First-principles data

At the hybrid DFT (HSE06) level, Cu2ZnO4 in P-1 shows a calculated least direct gap of 1.94 eV and a calculated band gap with spin-orbit coupling of 1.77 eV.
At the r2SCAN+rVV10 shifted to the HSE06 gap level, C10H14N2O2S in P-1 shows a refractive index at long wavelengths of 1.69, an electronic permittivity of 2.85, a refractive index at 589 nm of 1.72, a birefringence at long wavelengths of 0.129, a birefringence at 589 nm of 0.146 and a Abbe number of 29.
According to r2SCAN+rVV10, K3Ta2BS11 in Cc has an electrons per atom (filled shells, K 3p) of 6.0, a band centre from the valence band top (filled shells, K 3p) of -12.94 eV, an electrons per atom (filled shells, Ta 5d) of 3.7, an electrons per atom (filled shells, B 2p) of 2.3, an electrons per atom (filled shells, S 3p) of 4.5 and a band centre from the valence band top (filled shells, S 3p) of -2.52 eV.
At the DFT (r2SCAN) level, YRh2B2C in I4/mmm shows a resistivity times mean free path along worst axis of 15.1 ×10⁻¹⁶ Ω m².
According to DFT (r2SCAN), Y2Pt4Zn3 in Cmce has an interband ε2 (3 eV) of 14 and an interband ε2 (5 eV) of 6.7.
At the hybrid DFT (HSE06) level, Sr2GaSbAs in P21/m shows a calculated band gap of 0.00 eV.
According to DFT (r2SCAN), In12Sn6Bi in R-3m has a band centre from the Fermi level (filled shells, Sn 5p) of -3.16 eV, an electrons per atom (filled shells, Bi 6s) of 1.7, a band centre from the Fermi level (filled shells, Bi 6s) of -10.80 eV, an electrons per atom (filled shells, Bi 6p) of 3.2 and a band centre from the Fermi level (filled shells, Bi 6p) of -2.56 eV.
According to DFT (r2SCAN), ZnPtF5 in C2/c has a gap slope with pressure of -27.1 meV/GPa, a calculated gap slope with log volume of 0.51 eV, a calculated least direct gap slope with log volume of 0.55 eV, a log moment slope with log volume of 0.37 and a hydrostatic bulk modulus of 19.0 GPa.
According to DFT (r2SCAN), TiGa3 in I4/mmm has a shear modulus of 78.4 GPa, a Young's modulus of 191 GPa, a Poisson ratio of 0.22, a density of 6.95 g/cm³, a hydrostatic bulk modulus of 112 GPa and a universal anisotropy index of 0.04.
According to r2SCAN+rVV10, C2H5IN6PbS in P21/c has an electron effective mass of 2.70 m_e.
At the DFT (r2SCAN) level, SrRhF5 in C2/c shows a mean Bader charge (Sr) of 1.75 e, a mean Bader charge (Rh) of 1.72 e and a mean Bader charge (F) of -0.69 e.
At the r2SCAN shifted to the HSE06 gap level, Mg3BN3 in P4/mmm shows a calculated onset above band gap of 0.29 eV, an onset of direct absorption at 10 per μm of 4.44 eV, a direct absorption at 589 nm of 1.2 per μm and an efficiency of an ideal solar cell 0.5 μm thick by direct absorption of 20.8 %.